trigonal NiAuSn2 (P-3m1, No. 164) by PBE => ΔEf -0.23 eV/atom
monoclinic HfPtS2Se2 (P2/m, No. 10) by HSE06@PBE => calculated energy band gap 0.93 eV
calcite-type ScBO3 (R-3c), +2% biaxial strain in the (11-20) plane by vdW-DF-cx => calculated minimum vertical band gap 4.011 eV
monoclinic cobalt diantimonide (P21/c, No. 14), +2.4% strain along the [100] axis, no transverse cell relaxation by PBEsol => average DOS within approximately ±0.4 eV of the Fermi level 0.309 states/eV per atom, strain energy 7.155 meV/atom, uniaxial normal stress (compression negative) 4.881 GPa
2H-silicon carbide, initialized in the wurtzite phase by PW91 (remark: doubtful: it includes the strain energy of another functional's geometry) => energy relative to the P3m1 phase -799.9 meV/atom
LaLuGeI2, 2D sheet by HSE06@PBE (remark: doubtful) => EA 4.00 eV
orthorhombic Sc2SnO5 (Cmcm, No. 63) by SevenNet-0 (machine-learned potential) => modulus of rigidity (Hill average) 55.94 GPa, Hill Young's modulus EH 149.0 GPa, polycrystalline Poisson's ratio ν (Hill average) 0.332, aggregate compressional wave velocity VP 7.152 km s⁻¹, speed of sound (shear waves, polycrystal) 3.587 km s⁻¹, ΘD (elastic) 499.6 K
orthorhombic BaCaTi2O6 (Imm2, No. 44) by RPBE => electron effective mass m* 0.93 m_0
Ga4TeSe2S (Cm), -1.2% biaxial strain in the (001) plane by rev-vdW-DF2 => mean atomic volume 23.8 Å^3/atom
monoclinic Mo4Se5S3 (Cm, No. 8), ε_[010] = +1%, uniaxial by LDA (remark: doubtful) => electron effective mass m* 0.69 m_0
SrAl2Ga2 (P-3m1) by PET-MAD-S 1.6 (machine-learned potential) => compression modulus 45 GPa
TiWSi4 (Amm2), -0.8% biaxial strain in the (001) plane by PBE => d_max from Ti to its first coordination shell 2.713 Å, strain along the (001) plane normal 0.775 %